Simulation summary

* hexagonal germanium(IV) oxide, Ge vacancy, charge -3, spin 1/2, about C1 symmetry, nucleus: O with 2 Ge at 1.73 to 1.89 Å, part of the defect, 3.89 Å from the atom with the most spin: r2SCAN on HSE06 geometries (remark: this charge is never the stable one) quadrupolar coupling constant χ of oxygen-17 -6.04 MHz, ∫(ρ↑ − ρ↓) dV over the atom's Voronoi cell 0.000 electrons